DFT results

We ran r²SCAN+rVV10 on a (103)-oriented surface of samarium nickel antimonide SmNi2Sb2 in P4/nmm, tetragonal (spin-unpolarized) and found that its work function φ is 4.24 eV. We ran DFT (r2SCAN) on ThSiTe in I4/mmm, tetragonal and found that its formation energy from the elements is -1.01 eV/atom. We ran r²SCAN+rVV10 on Y4AsTe3 in Cmmm, orthorhombic and found that its formation energy from the elements is -1.67 eV/atom. When a (21-31)-oriented surface of Chevrel-phase PbMo6S8 is calculated with DFT (r2SCAN), the specific surface energy is 0.53 J/m².